Simulation summary

When Ag substituting for Co in D019 MoCo3 (P63/mmc) (1 in 18) is calculated with r2SCAN, the density of states within about 0.4 eV of the Fermi level is 0.732 states/eV per atom, the spin polarisation near the Fermi level is 5.26 %, the net spin moment of the cell is 11.69 μB and the largest spin moment on one atom is 1.190 μB.
We ran rev-vdW-DF2 on a neutral Cu-on-Pt antisite (site 1 of 4) in Pt9CuZn2 (P4/mmm) (48-atom cell, from the pure elements) (remark: doubtful: it includes the strain energy of another functional's geometry) and found that its formation energy is 0.12 eV.
We ran r2SCAN on a thin (110)-oriented layer of Au$_{2}$AgZn (about 10 Å thick, with Cu for the outermost Ag) (remark: doubtful) and found that its density of states within about 0.2 eV of the Fermi level is 0.213 states/eV per atom.
We ran vdW-DF3-opt2 on the (10-11) surface of SrOs2O6 (P-31m) (6.8 Å film) (remark: doubtful: it includes the strain energy of another functional's geometry) and found that its surface energy is 0.87 J/m2.
We ran r2SCAN on Ta4NiAl (P4/mcc) and found that its lattice constant a is 6.293 Å and its lattice constant c is 4.953 Å.
We ran PBEsol on the (0001) surface of MnPt$_{3}$ (P6$_{3}$/mmc, #194) (4.5 Å film) and found that its surface energy is 1.90 J/m2.
We ran HSE06 on the (010) surface of BaPd$_{2}$Ga (Pmmn, #59) (13.9 Å film) and found that its density of states within about 0.2 eV of the Fermi level is 0.391 states/eV per atom.
We ran HSE06 on a Se atom occupying a S lattice site (site 4 of 4) in Nb$_{6}$InS$_{8}$ (P3, #143) (12.5% Se) and found that its density of states within about 0.4 eV of the Fermi level is 0.177 states/eV per atom.